titanium mononitride (space group Fm-3m, no. 225), open ledge along [11-2] on the (111) surface terminated by the Ti layer, unreconstructed, one layer high by PBEsol (remark: the same calculation in r2SCAN+rVV10 missed its lab check; the unreconstructed terrace may be unstable against steps) => step formation energy per length (extrapolated to an isolated step from terraces 4.5 to 13.4 Å wide) -190.7 meV/Å